Simulation summary

DFT (LDA) predicts that ICl (iodine chloride) in #63 has a computed band gap of 1.57 eV.

GW (G₀W₀@r2SCAN) predicts that silver lithium lanthanum phosphide (AgLi2LaP2) in #164 (under uniaxial strain of +1.5% in the [0001] direction) has a computed band gap of 0.63 eV.

hybrid DFT (HSE06) predicts that TiRuGa intermetallic in #189 has a computed band gap of 0.00 eV.

hybrid DFT (HSE06) predicts that anhydrite (CaSO4) in Cmcm (+0.8% uniaxial strain along [100]) has a computed band gap of 8.07 eV.

hybrid DFT (HSE06) gives LiN3 (lithium azide) in #12 a computed band gap of 4.94 eV.

DFT (r2SCAN) gives HfOs4Pt intermetallic in #216 a computed band gap of 0.00 eV.

RS-DDH predicts that Br1 Ca1 O6 Rh1 in #149 (at the lattice parameters of CaRhO6I) has a computed band gap of 1.29 eV.

hybrid DFT (HSE06) gives TaAgGa intermetallic in #129 (at the lattice parameters of VAgGa) a computed band gap of 0.00 eV.

optB88-vdW predicts that ordered In0.75Ga0.25Te0.5Se0.25S0.25 in #8 (+6.75% [001]/[010] shear strain) has a computed band gap of 0.41 eV.

evGW@r2SCAN gives ordered RbBr0.75I0.25 in #65 a computed band gap of 7.22 eV.

hybrid DFT (HSE06) predicts that HfAuAl intermetallic in #216 has a computed band gap of 0.98 eV.

r2SCAN+rVV10 predicts that Hg1 Pb2 Se1 Te2 in #44 has a computed band gap of 0.00 eV.